First-principles data

1. cubic perovskite YAlO3 (Pm-3m), at 2.5 GPa: LDA (VWN) electron effective mass m* 0.44 mₑ
2. indium copper oxide (InCuO) (Pma2): HSEsol (remark: doubtful: the step to a band edge, which was taken from another method's bands, may not hold here) theoretical band gap 0.0 eV